First-principles data

r²SCAN+rVV10 gives the (101) surface plane of Ag4Hg3Sn2Se9 [P1] a surface energy of 0.4 J/m2.
r²SCAN+rVV10 predicts that the (103) surface plane of Mg3MnTe4 [I-42m] has a surface energy of 0.6 J/m2.
DFT-r2SCAN predicts that the (001) surface plane of Ta6NbW3 [P4/mmm] has a surface energy of 2.7 J/m2.
r²SCAN+rVV10 predicts that the (10-1) surface plane of MgGa(HAsO4)(AsO4)·2H2O [P21] has a surface energy of 0.9 J/m2.